Calculated properties

At the HSE06 on r²SCAN geometries level, an H on metal at interstitial H (charge -1) in amorphous Ga2O3 (remark: such values missed their lab check, which had only other elements; a learned potential made the glass; some sites aren't minima in HSE06; some sites include a lasting rearrangement of the glass; most sites probably have a lower form) shows an absolute ²H quadrupole coupling constant C_Q, averaged over 16 sites of 0.078 MHz, a smallest ²H NMR quadrupolar coupling magnitude C_Q in a set of 16 sites of 0.045 MHz, a max. absolute ²H QCC (C_Q, 16 sites) of 0.109 MHz, a ²H NQCC (C_Q) magnitude scatter (1σ, N = 16 sites) of 0.016 MHz, a size of the quadrupole coupling C_Q of ²H (mean over the 9 sites where it's bonded to 1 Ga) of 0.079 MHz and a size of the quadrupole coupling C_Q of ²H (mean over the 7 sites where it's bonded to 2 Ga) of 0.076 MHz.
According to r²SCAN+rVV10, perovskite SrTiO3 with 2 Gd for Sr and 1 Sr vacancy in 4 formula units (lowest arrangement found, stress-free, space group Pm, pseudocubic axes a ≤ b ≤ c) (remark: not checked against measurements; the cell is polar, so this may be a frozen ferroelectric's response; omits the quantum motion that keeps real SrTiO3 non-polar; includes local shifts around the defects) has a P_ion (formal charges) of 28.4 μC/cm².
At the LAK on r²SCAN geometries level, an In atom (bonded to 5 O at 2.08 to 2.25 Å) in amorphous In-Ga-Zn oxide (In:Ga:Zn = 3:1:1) (defect-free, quenched sample 4) (remark: such values missed their lab check, which had only other elements; a learned potential made the glass) shows a ¹¹⁵In quadrupole coupling C_Q (eQV_zz/h) of 295 MHz.
At the r²SCAN+rVV10 level, the 180° domain wall on (100) in polar orthorhombic (Pca21) HfO2 (with the tetragonal pattern kept and the polar layers in register, at +1% biaxial strain across the polar axis) shows a mean Hf bond length inside a domain of 2.153 Å, a lav(Hf), domain wall of 2.149 Å and an avg. Hf bond length, DW migration TS of 2.161 Å.
At the ωB97M-V//ωB97X-D3(BJ) level, the gas-phase dissociation ZnMe(NHtBu)⁻ → ZnMe + NHtBu⁻ (remark: not checked against measurements; the ion is at best metastable) shows an energy change on dissociation at 0 K of 2.25 eV.
At the HISS + transition-state theory with a kT/h prefactor level, a regular O atom near the interface of amorphous HfO2 on amorphous InGaZn4O7 (1.8 Å into the amorphous HfO2 from interface 2, total charge +1, reaction: O-H → H on another O, sought towards the channel's middle) (remark: one path at one site in one model; not checked against measurements) shows a log10 of the ZPE-corrected forward rate constant in s⁻¹ at 125 °C of 3.6 and a log10 of the ZPE-corrected forward rate constant in s⁻¹ at 400 °C of 7.6.
At the PBEsol on r²SCAN+rVV10 geometries level, a polar o-phase (Pca21) ZrO2 (111) film with 5 layers of metal ions and vacuum on both sides (polar c axis, coverage of 3 H2O per 46 Å² on each face) (remark: the same calculation in r2SCAN+rVV10 missed its lab check; includes the effect of the field from its faces' net charge) shows a mean H2O uptake energy per molecule, relative to the adsorbate-free film (negative if downhill) of -1.233 eV.
At the ωB97M-V level, the gas-phase reaction Ca(OiPr)2 → CaH(OiPr) + Me2CO (remark: not checked against measurements; the saddle lies below the separated products) shows a ΔH‡ (298 K), one step of 117.6 kJ/mol, a Δ‡G (one step, 298 K, 1 bar) of 116 kJ/mol, a Δ‡G (one step, 500 K, 1 bar) of 115 kJ/mol, a Δ‡G (one step, 700 K, 1 bar) of 114 kJ/mol and a single-step entropy of activation, ΔS‡, at 298 K and 1 bar of 5 J/(mol K).